[r²SCAN] Sc2AlN3 (P-3m1), (0001) plane strained biaxially by -1.5%, remaining dimensions unchanged: calculated minimum direct band gap = 2.207 eV